DFT results

DFT (r2SCAN) gives cubic Sm3Au3Bi4(211) (space group I-43d, #220) (remark: may be polar) a surface energy per unit area of 0.84 J m⁻².

DFT (r2SCAN) gives the (40-41) surface of PKU-5 (Al4B6O15) (remark: may be polar) a surface energy per unit area of 1.41 J m⁻².

DFT (r2SCAN) predicts that the (111) surface of Zr3AlO (space group Pm-3m) has a surface energy per unit area of 1.46 J m⁻².

DFT (r2SCAN) predicts that tetragonal Ho2ZnSb4(110) (space group P-4m2, #115) has a surface energy per unit area of 0.65 J m⁻².

DFT (r2SCAN) predicts that orthorhombic ThCu2As2(100) (space group Pnma, #62) has a surface energy per unit area of 1.10 J m⁻².

DFT (r2SCAN) gives WC-type VN(11-22) a surface energy per unit area of 3.36 J m⁻².

r2SCAN+rVV10 gives cubic Cs2NaSbBr6(110) (space group Fm-3m, #225) a surface energy per unit area of 0.24 J m⁻².

DFT (r2SCAN) gives CaCu5-type YCo5(20-21) a surface energy per unit area of 2.08 J m⁻².

r2SCAN+rVV10 predicts that orthorhombic ordered Sr0.5Ca0.5TiO3(110) (space group Cmcm, #63) has a surface energy per unit area of 1.44 J m⁻².

DFT (r2SCAN) predicts that orthorhombic Hf3CAs(021) (space group Cmcm, #63) has a surface energy per unit area of 2.11 J m⁻².

r2SCAN+rVV10 predicts that the (111) surface of Li2In2SiS6 (space group Cc) has a surface energy per unit area of 0.54 J m⁻².

DFT (r2SCAN) gives hexagonal CaAgAs(11-21) (space group P-62m, #189) a surface energy per unit area of 0.83 J m⁻².